DFT results

compound	space group	system	theory	result
intermetallic ScTaMo2	No. 10	+2% biaxial strain in the (001) plane, other dimensions held	DFT-PBE	average nearest-neighbor distance ⟨dNN⟩ 2.807 angstrom; smallest first-neighbour distance of tantalum 2.791 angstrom; longest Ta–X distance (X = first-shell neighbor) 3.328 angstrom
lead cadmium selenide PbCdSe2	No. 166	+3% biaxial strain in the (0001) plane	DFT-PBEsol	E_strained − E_unstrained 11.28 meV atom⁻¹; ⟨σ∥⟩ (tension positive) 2.399 GPa